DFT results

Task: estimate the r2SCAN+rVV10 result for 1,2,4-triazole adsorbed on bare Co(0001) (adsorbed without dissociation, 1.19/nm²).
Answer: shortest N-Co bond length between adsorbate and surface 2.01 angstrom, largest change in carbon-nitrogen bond length on adsorption -0.013 angstrom, largest change in nitrogen-hydrogen bond length on adsorption 0.013 angstrom and maximum change in N–N bond length upon adsorption 0.004 angstrom